First-principles data

rhombohedral PdLi2F in R-3m; DFT (PBEsol); resistivity ρ at 300 K: 5.9 μΩ-cm
quartz-type germanium(IV) oxide; DD-RSH-CAM with spin-orbit coupling; calculated Eg^dir − Eg (DD-RSH-CAM): 0.03 eV
AgMoO2(AsO4) in P-1; DFT (r2SCAN); heat of formation: -1.46 eV per atom
trigonal Eu2H3Cl in P-3m1; time-dependent LDA; main EELS peak energy (TDDFT): 15.2 eV
tetragonal AcLaO2Te in P4/nmm, temperature: 300; Boltzmann equation in PET-MAD, on a structure that the potential relaxed and DFT didn't; ratio of coherences' conductivity κC to total lattice thermal conductivity at room temperature (Boltzmann equation, machine-learned force field): 1 %; fractional four-phonon scattering rate Γ4/Γ_tot of heat-carrying phonons at room temperature from the Boltzmann transport equation (BTE) using an ML interatomic potential: 9 %; phonon MFP at 50% of cumulative κL at room temperature from the Boltzmann transport equation with an MLIP: 38.8 nm
cubic niobium(III) nitride in Pm-3m; DFT (r2SCAN); volumetric mass density: 6.97 g/cm³; cohesive energy: 6.34 eV per atom; total density of states (TDOS) at EF: 0.846 per eV per atom; vs experimental value: NbN (phase not stated): density = 8.4 g/cm³ (298 K), cohesive energy = 7.51 eV per atom
tetragonal Be2CuPt in I4/mmm; DFT (PBEsol); magnetic moment per atom: 0.00 Bohr magnetons per atom
orthorhombic cadmium(II) chromate in Pmn21; r2SCAN+rVV10; volumetric mass density: 4.81 g/cm³; cohesive energy: 4.45 eV per atom; vs experimental value: CdCrO4 (orthorhombic, Cmcm): density = 4.5 g/cm³ (298 K)